Calculated properties

Task: estimate the r²SCAN result for the (100) surface of Ta2WMo2 [C2/m] (6.5 Å film) (remark: doubtful: it includes the strain energy of another functional's geometry).
Answer: surface energy 3.28 J/m2

Task: estimate the LDA result for MgZn₃S₃Se [R3m, no. 160].
Answer: computed band gap 1.30 eV

Q: What does PBE+D3(BJ) give for InGaS2 [P63mc]?
A: The electron effective mass is 0.16 m_e.

Task: estimate the PBEsol result for Ca2ScVO6 [I4/m].
Answer: static dielectric constant 260.7

Q: What does PBE give for NaScPd₂ [P4/mmm, no. 123]?
A: The volume is 19.3 Å³/atom.

Q: What does RPBE give for the neutral Mg vacancy in Ba₂Mg [I4/mcm, no. 140] (24 atoms/cell)?
A: The density of states within about 0.4 eV of the Fermi level is 1.278 states/eV per atom.

Task: estimate the LDA result for a Ge dopant on a Ga site (6-fold site) in Mg₂Ga₃AlO₈ [Imm2, no. 44] (1-in-6 replacement).
Answer: substitution energy 2.47 eV

Task: estimate the PBE result for the (100) surface of ScInGaN3 [P21/m] (11.1 Å film).
Answer: mean distance to the nearest neighbour 2.107 Å, distance between the film's outermost nuclei 10.03 Å and shortest distance between two atoms 1.938 Å

Task: estimate the r²SCAN result for a Zr dopant on a Ti site (site 1 of 2) in Ti₃TaSi₈ [Cm, no. 8] (1-in-6 replacement).
Answer: density of states within about 0.4 eV of the Fermi level 0.307 states/eV per atom

Task: estimate the PBEsol result for InGa₃O₆ [R3, no. 146].
Answer: volume 10.4 Å³/atom

Q: What does LDA give for BaSrTiSnO₆ [F4̄3m, no. 216]?
A: The static dielectric constant is 38.1.

Task: estimate the LDA result for Ag₂In(112̄0) surface [R3m, no. 160] (6.1 Å thick film).
Answer: surface energy 0.87 J/m2

Q: What does PBEsol give for HfZrO4 [P21/c]?
A: The lattice constant a is 5.807 Å, the lattice constant b is 4.832 Å and the lattice constant c is 5.806 Å.

Task: estimate the WC result for 4H hexagonal Ag (remark: doubtful).
Answer: density of states within about 0.4 eV of the Fermi level 0.265 states/eV per atom

Task: estimate the PBEsol result for Be₂Pb₂AsP₃ [R3m, no. 160].
Answer: formation energy 0.10 eV/atom

Task: estimate the LDA result for VTaC₂ [R3̄m, no. 166].
Answer: lattice constant a 3.035 Å, lattice constant c 14.68 Å, density 10.89 g/cm³, mean distance to the nearest neighbour 2.118 Å and shortest distance between two atoms 2.098 Å

Q: What does HSE03 give for a sheet of InGaSe₂ [P3̄m1, no. 164] (2-layer slab)?
A: The electron affinity is 4.07 eV.

Q: What does WC give for a neutral N vacancy (site 4 of 4) in Al2TaNbN4O2 [P1] (30-atom cell)?
A: The net spin moment of the cell is 1 μB and the largest spin moment on one atom is 0.493 μB.

Task: estimate the LDA result for a sheet of VPt₃Se₈ [P3̄m1, no. 164] (2-layer slab).
Answer: computed band gap 0.00 eV

Q: What does PBE give for a W dopant on a Hf site in HfZrSi₂ [Pmc2₁, no. 26] (25% W doping)?
A: The density of states within about 0.4 eV of the Fermi level is 0.378 states/eV per atom.

Task: estimate the PBE result for rutile VO₂.
Answer: density of states within about 0.2 eV of the Fermi level 0.465 states/eV per atom, spin polarisation near the Fermi level 97.70 % and largest spin moment on one atom 1.180 μB

Q: What does PET-OMat-S+D3(BJ) (machine-learned potential) give for neutral interstitial H in LaOI [P4/nmm, no. 129] (24 atoms per supercell, pure elements as reference)?
A: The formation energy is 1.75 eV.

Q: What does r²SCAN give for the neutral Si vacancy (site 2 of 4) in GeSi₄C [P3m1, no. 156] (24 atoms per supercell, pure elements as reference)?
A: The formation energy is 3.49 eV.

Task: estimate the PET-OMAD-S+D3(BJ) (machine-learned potential) result for a sheet of Ga₂SeS [P3m1, no. 156] (2-layer slab).
Answer: cleavage energy 0.53 J/m2

Task: estimate the PBE0 result for ScInO₃ [R32, no. 155].
Answer: computed band gap 5.00 eV

Q: What does HSE06@PBE give for zinc-blende SiC(110) surface (9.3 Å film with H-terminated surfaces)?
A: The computed smallest direct gap is 2.973 eV.
Experimentally, bulk SiC (3C, F-43m) has a smallest direct gap of 6.0 eV (298 K).

Q: What does PET-OMAD-S (machine-learned potential) give for Y2GaAlN4 [Cm]?
A: The highest zone-centre vibration of the computed cell is 684.9 cm⁻¹.

Task: estimate the PBE+D3(BJ) result for a sheet of h-GaTe (number of layers: 1).
Answer: mean distance to the nearest neighbour 2.565 Å, height between the outermost atoms 5.021 Å and lattice constant a 4.073 Å

Q: What does HSE06@PBE give for Cd substituting for Mg (site 1 of 2) in Mg3Zn2O5 [I4/mmm] (1 in 15)?
A: The computed widest gap near the Fermi level is 3.896 eV and the computed gap between filled and empty levels is 3.896 eV.

Q: What does PBEsol give for WMo(001) surface [Pmmm, no. 47] (6.7 Å thick film)?
A: The density of states within about 0.2 eV of the Fermi level is 0.871 states/eV per atom.

Q: What does PET-OMAD-S (machine-learned potential) give for Al₂NP(112̄0) surface [P3m1, no. 156] (8.6 Å thick film)?
A: The surface energy is 0.44 J/m2.

Task: estimate the PW91 result for the (001) surface of TiGeSi [C2/c] (10.9 Å film) (remark: doubtful: it includes the strain energy of another functional's geometry).
Answer: surface energy 1.65 J/m2